Calculated properties

compound, system, method, remark, log10 of the uptake rate on Ru(0001) over that on hydroxylated SiC (150 °C), log10 of the uptake rate on Ru(0001) over that on hydroxylated SiC (250 °C), log10 of the uptake rate on Ru(0001) over that on hydroxylated SiC (350 °C)
"bare Ru(0001) versus 4H-SiC(0001), with one OH on each top Si atom", "initial uptake of bis(cyclopentadienyl)ruthenium with no inhibitor, precursor pressure at the surface 10 Pa", transition-state theory on r2SCAN+rVV10 (no better than guessing on published processes), "this method missed its lab check on sticking probabilities; first steps on ideal surfaces, not a film's selectivity; this approach missed its lab check on selectivity; uptake on Ru(0001) may be too high; uptake on hydroxylated SiC may be too low", 33.3, 27.7, 23.8